r2SCAN predicts that D03 Fe₃Co [#225] has a mean linear thermal expansivity at 1000 K of 11.9 ppm/K and a mean linear thermal expansivity at 1300 K of 12.2 ppm/K.
r2SCAN predicts that trigonal Zn₂SeS [#156] has a mean linear thermal expansivity at 100 K of 3.3 ppm/K, a mean linear thermal expansivity at 200 K of 6.7 ppm/K, a mean linear thermal expansivity at 300 K of 7.7 ppm/K, a mean linear thermal expansivity at 400 K of 8.1 ppm/K, a mean linear thermal expansivity at 500 K of 8.3 ppm/K and a mean linear thermal expansivity at 700 K of 8.5 ppm/K.
r2SCAN gives FeB-type titanium monosilicide a mean linear thermal expansivity at 1000 K of 9.5 ppm/K and a mean linear thermal expansivity at 1300 K of 9.7 ppm/K.
r²SCAN+rVV10 gives beta-GaS [P63/mmc] a mean linear thermal expansivity at 1000 K of 10.3 ppm/K and a mean linear thermal expansivity at 1300 K of 10.3 ppm/K.
r2SCAN predicts that orthorhombic Ta₃SiC [#63] has a mean linear thermal expansivity at 100 K of 3.2 ppm/K, a mean linear thermal expansivity at 200 K of 4.9 ppm/K, a mean linear thermal expansivity at 300 K of 5.6 ppm/K, a mean linear thermal expansivity at 400 K of 6.0 ppm/K, a mean linear thermal expansivity at 500 K of 6.3 ppm/K and a mean linear thermal expansivity at 700 K of 6.5 ppm/K.
r2SCAN gives A15 Zr₃Au a mean linear thermal expansivity at 100 K of 6.8 ppm/K, a mean linear thermal expansivity at 200 K of 8.4 ppm/K, a mean linear thermal expansivity at 300 K of 8.8 ppm/K, a mean linear thermal expansivity at 400 K of 9.0 ppm/K, a mean linear thermal expansivity at 500 K of 9.1 ppm/K and a mean linear thermal expansivity at 700 K of 9.2 ppm/K.
r2SCAN gives hexagonal Y₅Ge₃ [#193] a mean linear thermal expansivity at 100 K of 7.7 ppm/K, a mean linear thermal expansivity at 200 K of 9.7 ppm/K, a mean linear thermal expansivity at 300 K of 10.2 ppm/K, a mean linear thermal expansivity at 400 K of 10.4 ppm/K, a mean linear thermal expansivity at 500 K of 10.6 ppm/K and a mean linear thermal expansivity at 700 K of 10.7 ppm/K.
r2SCAN predicts that orthorhombic perovskite strontium zirconate [#62] has a mean linear thermal expansivity at 1000 K of 9.6 ppm/K and a mean linear thermal expansivity at 1300 K of 9.7 ppm/K.
r2SCAN gives tetragonal triiron boride [#82] a mean linear thermal expansivity at 100 K of 4.5 ppm/K, a mean linear thermal expansivity at 200 K of 8.4 ppm/K, a mean linear thermal expansivity at 300 K of 10.0 ppm/K, a mean linear thermal expansivity at 400 K of 10.8 ppm/K, a mean linear thermal expansivity at 500 K of 11.1 ppm/K and a mean linear thermal expansivity at 700 K of 11.5 ppm/K.
r2SCAN predicts that cubic diamond (carbon) has a mean linear thermal expansivity at 200 K of 0.3 ppm/K, a mean linear thermal expansivity at 300 K of 1.1 ppm/K, a mean linear thermal expansivity at 400 K of 1.9 ppm/K, a mean linear thermal expansivity at 500 K of 2.7 ppm/K, a mean linear thermal expansivity at 700 K of 3.6 ppm/K and a mean linear thermal expansivity at 1000 K of 4.3 ppm/K. As measured, it has a linear thermal expansion coefficient of 1 10⁻⁶/K (diamond, 300 K, type IIa).
r2SCAN predicts that tetragonal YMn₂Ge₂ [#139] has a mean linear thermal expansivity at 1000 K of 13.8 ppm/K.
r2SCAN gives FeSi-type ruthenium monosilicide a mean linear thermal expansivity at 100 K of 2.6 ppm/K, a mean linear thermal expansivity at 200 K of 4.8 ppm/K, a mean linear thermal expansivity at 300 K of 5.6 ppm/K, a mean linear thermal expansivity at 400 K of 5.9 ppm/K, a mean linear thermal expansivity at 500 K of 6.1 ppm/K and a mean linear thermal expansivity at 700 K of 6.3 ppm/K.
r2SCAN gives B2 FeCo [#221] a mean linear thermal expansivity at 1000 K of 8.6 ppm/K and a mean linear thermal expansivity at 1300 K of 8.5 ppm/K.
r2SCAN predicts that orthorhombic-I HfO2 [Pbca] has a mean linear thermal expansivity at 100 K of 2.2 ppm/K, a mean linear thermal expansivity at 200 K of 4.5 ppm/K, a mean linear thermal expansivity at 300 K of 5.7 ppm/K, a mean linear thermal expansivity at 400 K of 6.4 ppm/K, a mean linear thermal expansivity at 500 K of 6.8 ppm/K and a mean linear thermal expansivity at 700 K of 7.1 ppm/K. In the lab, HfO2 (monoclinic, P21/c) shows a linear thermal expansion coefficient of 5.85 10⁻⁶/K (298 to 1273 K).
r²SCAN+U predicts that rhombohedral Sr₆Ni₅O₁₅ [#155] has a mean linear thermal expansivity at 100 K of 6.8 ppm/K, a mean linear thermal expansivity at 200 K of 10.2 ppm/K, a mean linear thermal expansivity at 300 K of 11.7 ppm/K, a mean linear thermal expansivity at 400 K of 12.5 ppm/K, a mean linear thermal expansivity at 500 K of 12.9 ppm/K and a mean linear thermal expansivity at 700 K of 13.3 ppm/K.
r2SCAN predicts that ZrTi2Ni9 [R-3m] has a mean linear thermal expansivity at 1000 K of 10.9 ppm/K and a mean linear thermal expansivity at 1300 K of 11.1 ppm/K.
r2SCAN predicts that MAB phase manganese aluminum boride has a mean linear thermal expansivity at 100 K of 4.7 ppm/K, a mean linear thermal expansivity at 200 K of 9.9 ppm/K, a mean linear thermal expansivity at 300 K of 12.2 ppm/K, a mean linear thermal expansivity at 400 K of 13.4 ppm/K, a mean linear thermal expansivity at 500 K of 14.0 ppm/K and a mean linear thermal expansivity at 700 K of 14.5 ppm/K.
r2SCAN predicts that YPtAs [P63/mmc] has a mean linear thermal expansivity at 100 K of 8.2 ppm/K, a mean linear thermal expansivity at 200 K of 10.2 ppm/K, a mean linear thermal expansivity at 300 K of 10.8 ppm/K, a mean linear thermal expansivity at 400 K of 11.0 ppm/K, a mean linear thermal expansivity at 500 K of 11.1 ppm/K and a mean linear thermal expansivity at 700 K of 11.3 ppm/K.
r²SCAN+rVV10 predicts that orthorhombic Ba₂MnTe₃ [#62] has a mean linear thermal expansivity at 1000 K of 15.3 ppm/K.
r2SCAN predicts that ε-FeSi [P213] has a mean linear thermal expansivity at 1000 K of 9.4 ppm/K and a mean linear thermal expansivity at 1300 K of 9.3 ppm/K.
r2SCAN gives cubic Ga₃AlP₄ [#215] a mean linear thermal expansivity at 1000 K of 6.0 ppm/K and a mean linear thermal expansivity at 1300 K of 6.1 ppm/K.
r2SCAN predicts that gadolinium aluminum garnet (Gd₃Al₅O₁₂) has a mean linear thermal expansivity at 1000 K of 8.5 ppm/K and a mean linear thermal expansivity at 1300 K of 8.7 ppm/K.
r2SCAN gives cubic MnFe₁₅ [#221] a mean linear thermal expansivity at 100 K of 6.8 ppm/K, a mean linear thermal expansivity at 200 K of 11.4 ppm/K, a mean linear thermal expansivity at 300 K of 12.9 ppm/K, a mean linear thermal expansivity at 400 K of 13.5 ppm/K, a mean linear thermal expansivity at 500 K of 13.8 ppm/K and a mean linear thermal expansivity at 700 K of 14.3 ppm/K.
r2SCAN gives anticotunnite magnesium silicide a mean linear thermal expansivity at 100 K of 11.0 ppm/K, a mean linear thermal expansivity at 200 K of 16.8 ppm/K, a mean linear thermal expansivity at 300 K of 18.5 ppm/K, a mean linear thermal expansivity at 400 K of 19.2 ppm/K, a mean linear thermal expansivity at 500 K of 19.5 ppm/K and a mean linear thermal expansivity at 700 K of 19.8 ppm/K. Experiment gives Mg2Si (Fm-3m) a linear thermal expansion coefficient of 15.5 10⁻⁶/K.
r²SCAN+rVV10 predicts that tetragonal YBi₂Cu₂O₄Se₂ [#139] has a mean linear thermal expansivity at 100 K of 8.1 ppm/K, a mean linear thermal expansivity at 200 K of 11.3 ppm/K, a mean linear thermal expansivity at 300 K of 12.4 ppm/K, a mean linear thermal expansivity at 400 K of 12.9 ppm/K, a mean linear thermal expansivity at 500 K of 13.1 ppm/K and a mean linear thermal expansivity at 700 K of 13.3 ppm/K.
r2SCAN predicts that rhombohedral Gd₃InO₆ [#148] has a mean linear thermal expansivity at 1000 K of 7.8 ppm/K and a mean linear thermal expansivity at 1300 K of 7.9 ppm/K.
r2SCAN predicts that α-cobalt [#194] has a mean linear thermal expansivity at 100 K of 9.3 ppm/K, a mean linear thermal expansivity at 200 K of 14.1 ppm/K, a mean linear thermal expansivity at 300 K of 15.4 ppm/K, a mean linear thermal expansivity at 400 K of 16.0 ppm/K, a mean linear thermal expansivity at 500 K of 16.3 ppm/K and a mean linear thermal expansivity at 700 K of 16.6 ppm/K. In experiments on Co (P63/mmc), the linear thermal expansion coefficient is 12 10⁻⁶/K (273 to 373 K).
r2SCAN predicts that tetragonal Ag₂AlBSe₄ [#82] has a mean linear thermal expansivity at 100 K of 4.0 ppm/K, a mean linear thermal expansivity at 200 K of 6.6 ppm/K, a mean linear thermal expansivity at 300 K of 7.7 ppm/K, a mean linear thermal expansivity at 400 K of 8.2 ppm/K, a mean linear thermal expansivity at 500 K of 8.4 ppm/K and a mean linear thermal expansivity at 700 K of 8.6 ppm/K.
r2SCAN gives monoclinic dysprosium oxide [#12] a mean linear thermal expansivity at 100 K of 3.5 ppm/K, a mean linear thermal expansivity at 200 K of 6.5 ppm/K, a mean linear thermal expansivity at 300 K of 7.8 ppm/K, a mean linear thermal expansivity at 400 K of 8.5 ppm/K, a mean linear thermal expansivity at 500 K of 8.8 ppm/K and a mean linear thermal expansivity at 700 K of 9.2 ppm/K. Experimentally, Dy2O3 (Ia-3) has a linear thermal expansion coefficient of 8.3 10⁻⁶/K (300 to 1113 K).
r2SCAN predicts that hexagonal LiNbO₂ (lithium niobite) [#194] has a mean linear thermal expansivity at 100 K of 3.5 ppm/K, a mean linear thermal expansivity at 200 K of 8.9 ppm/K, a mean linear thermal expansivity at 300 K of 11.5 ppm/K, a mean linear thermal expansivity at 400 K of 12.8 ppm/K, a mean linear thermal expansivity at 500 K of 13.4 ppm/K and a mean linear thermal expansivity at 700 K of 14.0 ppm/K.
r2SCAN predicts that tetragonal Ca₃BN₃ [#123] has a mean linear thermal expansivity at 100 K of 5.8 ppm/K, a mean linear thermal expansivity at 200 K of 10.4 ppm/K, a mean linear thermal expansivity at 300 K of 12.1 ppm/K, a mean linear thermal expansivity at 400 K of 12.8 ppm/K, a mean linear thermal expansivity at 500 K of 13.2 ppm/K and a mean linear thermal expansivity at 700 K of 13.6 ppm/K.
r2SCAN predicts that V3S [P42/nbc] has a mean linear thermal expansivity at 100 K of 3.6 ppm/K, a mean linear thermal expansivity at 200 K of 7.0 ppm/K, a mean linear thermal expansivity at 300 K of 8.2 ppm/K, a mean linear thermal expansivity at 400 K of 8.7 ppm/K, a mean linear thermal expansivity at 500 K of 9.0 ppm/K and a mean linear thermal expansivity at 700 K of 9.3 ppm/K.